Within r2SCAN on r2SCAN+rVV10 geometries, a surface Ge atom (bonded to 3 Ge, and to As of the adsorbate; 0.4 Å below the adsorbate-free surface's top heavy atom) beside reacted AsH3 (split into AsH2 (on Ge) and H (on Ge)) on bare Ge(100) in the p(2×2) buckled-dimer reconstruction (at a coverage of 0.78/nm²) (remark: other products may be lower) is found to have an initial-state Bader charge of Ge (no core hole) of 0.07 e and a net Bader charge of the core-ionized germanium atom, core-hole charge included of -0.28 e.